Simulation summary

According to r2SCAN ΔSCF on r2SCAN+rVV10 geometries, a C atom (bonded to 3 H and C) of intact adsorbed BuNH2 on bare Mo(110) (coverage 0.89 per nm²) (remark: not checked against measurements) has an initial-state part of the C 1s shift (relative to C bonded to 3 H and C in gaseous BuNH2, after adding the adsorbate-free surface's work function) of 0.96 eV.
At the r2SCAN+rVV10 level, single Mn atom on free-standing ML 1T-PtS2 with a top-bottom S vacancy pair at the shortest possible separation (in its adsorbed configuration) shows a Bader charge of Mn of 0.95 e, a m_Hirshfeld(Mn) of 4.06 μB, a total spin magnetic moment of 3 μB and a minimum Mn–Pt separation of 2.45 Å.
According to r2SCAN+rVV10, an inhibitor layer of CF3COOH (bound by CF3COOH + OH* → C2O2F3* + H2O) on amorphous Al2O3 surface with an OH density of 7.2 nm⁻² (simulation cell cross-section 1.11 nm²) (remark: this method missed its lab check on layers' densities and losses; one patch of a glass that a learned potential made; the slab has a lower form) has a saturation uptake per unit area, until sites run out or further molecules gain over 0.9 eV less than the first of 3.6 molecules per nm².
At the a collision-limit estimate on ωB97M-V//PBE0-D3(BJ) level, the gas-phase reaction BeCl2 → BeCl + Cl (remark: not checked against measurements) shows an upper limit of log10 k∞ (k∞ in s⁻¹) at 200 °C of -44.0, an upper limit of log10 k∞ (k∞ in s⁻¹) at 300 °C of -33.5 and an upper limit of log10 k∞ (k∞ in s⁻¹) at 400 °C of -26.0.
At the optB88-vdW//r2SCAN+rVV10 level, 1-octanethiol adsorbed on clean Ru(0001) surface (simulation cell cross-section 1.57 nm²) (remark: not checked against measurements; crowded by its periodic images) shows an adsorption energy of the intact molecule, negative when bound of -2.25 eV.
According to HSE06, interstitial O next to interstitial O in InGaZnO4 [P2/m] (with its cations ordered, in its lowest form at each charge) (remark: not checked against measurements) has an Ω_rel for q = -2 with E_F at the valence-band maximum of 16.0 Å3, a relaxation volume in charge state -2 with the Fermi level at the conduction band minimum of 8.6 Å3, a dE_f/dε_∥ ((001) biaxial strain, tension positive, charge state -2, E_F = E_VBM) of -315 meV/% and a strain derivative of the defect formation energy under uniaxial tension along [100], charge state -2, Fermi level at the VBM of -98 meV/%.
According to HSE06 on r2SCAN geometries, an In atom (bonded to 5 O and 1 H; to 6 O without the defect; 1.97 Å from the defect) at an O vacancy holding one H (charge +1; as H on metal; the missing O was bonded to 2 In and 1 Ga; nearest metals In at 1.9 Å, In at 2.1 Å, Ga at 2.6 Å, Ga at 3.1 Å and Ga at 3.3 Å) in amorphous In-Ga oxide (In:Ga = 2:1) (remark: such values missed their lab check, which had only other elements; a learned potential made the glass; the sign means little, as η is near 1) has a C_Q(¹¹⁵In) of 206 MHz.
According to RPBE//rev-vdW-DF2, ring-C6 adsorbed on Ir(211) (ring-C6: a ring of bare carbon atoms) (remark: the same calculation in rev-vdW-DF2 missed its lab check) has a formation energy ΔE_f with respect to gaseous CH4 and H2 of 12.63 eV.